compound; case; theory; remark; interatomic distance of the O–N bond [angstrom]; highest harmonic wavenumber of the defect with the host atoms frozen [cm^-1]; net atomic charge of that O from Bader analysis [e]; net atomic charge of that N from Bader analysis [e]
nitrogen substituting for oxygen in amorphous indium gallium oxide with In:Ga = 3:1; charge +1, as N bonded to an O, with O bonded to In at 2.12 Å, In at 2.21 Å, In at 2.32 Å, and N bonded to In at 2.19 Å, In at 2.19 Å, In at 2.32 Å; DFT-r2SCAN; a learned potential made the glass; 1.592; 694; -0.92; -0.91
N occupying the oxygen site in a-InGaZnO4; charge +1, as N bonded to an O, with O bonded to Zn at 1.98 Å, In at 2.17 Å, and N bonded to Ga at 1.93 Å, Zn at 2.03 Å, In at 2.25 Å; DFT-r2SCAN; a learned potential made the glass; 1.532; 745; -0.90; -0.87